According to DFT-r2SCAN, Be₁₁Al₂C₇ (R3m) has a formation energy per atom of -0.23 eV per atom.
According to DFT-r2SCAN, Fe₂ReN₃ (P6̄m2) has a formation energy per atom of 0.02 eV per atom.
At the DFT-HSE06 level, Sr₃B₄O₆F₆ (C2) shows a formation energy per atom of -3.23 eV per atom.
According to r2SCAN+rVV10, KLaSiSe₄ (P2₁) has a formation energy per atom of -1.50 eV per atom.
According to DFT-r2SCAN, ScWB₃ (Cmcm) has a formation energy per atom of -0.73 eV per atom.
According to DFT-r2SCAN, MgReH₉ (R3) has a formation energy per atom of -0.13 eV per atom.
According to DFT-r2SCAN, Cs₂CuAgC₄ (I4/mmm) has a formation energy per atom of 0.28 eV per atom.
At the DFT-r2SCAN level, Nb2Co2GaSb (I-42d) shows a formation energy per atom of -0.39 eV per atom.